r²SCAN run on polar orthorhombic HfO2 (space group Pca2₁), -3% biaxial strain relative to the polar phase's (011) plane, lowest-energy orientation for this phase (remark: not checked against measurements) finished: energy relative to the polar orthorhombic Pca2_1 film = 0.0 meV per formula unit
GGA-PBEsol run on polar orthorhombic (Pca21) ZrO2 with Sc on 6.25% of the cation sites and compensating vacancies on 1.56% of the O sites, clamped to the polar phase's (001) plane at +2% biaxial strain, in its own lowest orientation, one quasi-random Zr30Sc2O63 cell (remark: not checked against measurements) finished: energy relative to the polar orthorhombic Pca2_1 film = -12.6 meV per formula unit
GGA-PBEsol run on charge-compensated Sc-doped tetragonal HfO2 (P42/nmc) with Sc on 6.25% of cation sites and vacancies on 1.56% of O sites, in-plane cell vectors of the polar phase's (001) plane scaled by -3% biaxial strain, own orientation of lowest energy, one special quasi-random Hf30Sc2O63 cell (remark: the same calculation in r2SCAN+rVV10 missed its lab check) finished: energy relative to the polar orthorhombic Pca2_1 film = 21.8 meV per formula unit
HSE06 on r²SCAN+rVV10 geometries run on HfO2 in the polar orthorhombic phase (space group Pca2_1, No. 29) with uncompensated V_O on 3.12% of O sites, pseudomorphic to the polar phase's (001) plane biaxially strained by 0%, adopting its own minimum-energy orientation, Hf32O62 cell (remark: not checked against measurements) finished: energy relative to the polar orthorhombic Pca2_1 film = 0.0 meV per formula unit